rhombohedral Ga6InN4As3 (space group R3m, no. 160), biaxial ε∥ = -1%, (0001) plane by DFT-HSE06 => atomic volume 16.3 Å3/atom
tetragonal AlFe2Ti (space group P4/mmm, no. 123) by DFT-PBEsol => atomic volume 12.0 Å3/atom